Simulation summary

cubic Al2PAs (F-43m) / PBEsol / theoretical density: 3.064 g/cm^3 / ⟨d_NN⟩: 2.397 Å / length of lattice vector a: 11.15 Å / ⟨d_NN⟩ (Al site, 4-fold coordination): 2.414 Å
Li3AuBr4 (I4/mmm) / PBE / theoretical density: 4.909 g/cm^3 / ⟨d_NN⟩: 2.746 Å / length of lattice vector a: 5.496 Å / unit-cell edge length c: 12.03 Å / ⟨d_NN⟩ (Li site, 6-fold coordination): 2.810 Å
Sb2Se3 (C2/m) / PBE+D3(BJ) / theoretical density: 6.113 g/cm^3 / ⟨d_NN⟩: 2.667 Å / length of lattice vector a: 14.39 Å / unit-cell parameter b: 3.962 Å / unit-cell edge length c: 9.190 Å / cell angle beta (conventional cell): 94.81 deg; vs experimental value: Sb2Se3 (orthorhombic, Pnma): density 5.81 g/cm³
VCo3N (Pm-3m), +1% biaxial strain in the (001) plane / PBE / theoretical density: 7.512 g/cm^3 / ⟨d_NN⟩: 2.034 Å / d_min(N–first shell): 1.863 Å / maximum first-shell bond length around nitrogen: 1.893 Å / (001) out-of-plane strain: -0.640 %
Ga8Te2Se5S (P3m1) / PBE+D3(BJ) / theoretical density: 5.023 g/cm^3 / ⟨d_NN⟩: 2.483 Å / length of lattice vector a: 3.838 Å / unit-cell edge length c: 32.13 Å / ⟨d_NN⟩ (Ga site, 4-fold coordination): 2.503 Å
trigonal AlSc2Y3N6 (P3m1), P3m1 ordering, 21% unlike pairs / PBE / theoretical density: 5.131 g/cm^3 / ⟨d_NN⟩: 2.309 Å / length of lattice vector a: 3.301 Å / unit-cell edge length c: 32.08 Å
zinc-blende indium monobismuthide, biaxial ε_∥ = -2.4%, (110) plane / PBE / theoretical density: 6.859 g/cm^3 / ⟨d_NN⟩: 2.933 Å / d_min(In–first shell): 2.933 Å / maximum first-shell bond length around indium: 2.954 Å / (110) out-of-plane strain: 2.193 %
rock-salt stannous selenide / PBEsol / theoretical density: 6.228 g/cm^3 / ⟨d_NN⟩: 2.976 Å / length of lattice vector a: 5.952 Å / ⟨d_NN⟩ (Sn site, 6-fold coordination): 2.976 Å; vs experimental value: a = 6.02 Å (halite, 298 K); SnSe (orthorhombic, Pnma): density 6.18 g/cm³
tetragonal Bi2AlTl (P4/mmm) / PBE / theoretical density: 9.236 g/cm^3 / ⟨d_NN⟩: 3.428 Å / length of lattice vector a: 4.848 Å / unit-cell edge length c: 4.967 Å / ⟨d_NN⟩ (Al site, 12-fold coordination): 3.456 Å
hexagonal Cd4CuAs3 (P-6m2) / PBEsol / theoretical density: 7.173 g/cm^3 / ⟨d_NN⟩: 2.731 Å / length of lattice vector a: 4.726 Å / unit-cell edge length c: 8.831 Å / Cd-site bond distance averaged over the first neighbor shell: 2.910 Å
orthorhombic W4Ti (Fmmm) / PBEsol / theoretical density: 16.57 g/cm^3 / ⟨d_NN⟩: 2.723 Å / length of lattice vector a: 3.146 Å / unit-cell parameter b: 4.478 Å / unit-cell edge length c: 22.29 Å / ⟨d_NN⟩ (Ti site, 8-fold coordination): 2.737 Å
Ba2Hg3As2O2 (I4/mmm) / PBEsol / theoretical density: 9.110 g/cm^3 / ⟨d_NN⟩: 2.618 Å / length of lattice vector a: 4.491 Å / unit-cell edge length c: 19.13 Å / ⟨d_NN⟩ (Hg site, 4-fold coordination): 2.613 Å
cubic perovskite caesium cadmium fluoride (Pm-3m), biaxial ε_∥ = -1%, (001) plane / PBEsol / theoretical density: 5.742 g/cm^3 / ⟨d_NN⟩: 2.397 Å / d_min(Cs–first shell): 3.120 Å / maximum first-shell bond length around cesium: 3.148 Å / (001) out-of-plane strain: 0.725 %; vs experimental value: unstrained CsCdF3 (perovskite (cubic), Pm-3m): density 5.639 g/cm³ (298 K, X-ray)
rhombohedral Al3ScO6 (R-3) / PBEsol / theoretical density: 3.644 g/cm^3 / ⟨d_NN⟩: 1.880 Å / length of lattice vector a: 4.862 Å / unit-cell edge length c: 14.82 Å / ⟨d_NN⟩ (Sc site, 6-fold coordination): 2.122 Å
cubic InNdSr2 (Fm-3m) / PBE / theoretical density: 4.755 g/cm^3 / ⟨d_NN⟩: 3.666 Å / length of lattice vector a: 8.465 Å / ⟨d_NN⟩ (Nd site, 8-fold coordination): 3.666 Å
rhombohedral HfSiO4 (hafnium(IV) silicate) (R-3m) / PBE / theoretical density: 3.211 g/cm^3 / ⟨d_NN⟩: 1.706 Å / length of lattice vector a: 5.844 Å / unit-cell edge length c: 28.39 Å / ⟨d_NN⟩ (Hf site, 4-fold coordination): 1.939 Å; vs experimental value: HfSiO4 (hafnon, zircon type, I41/amd): density 7 g/cm³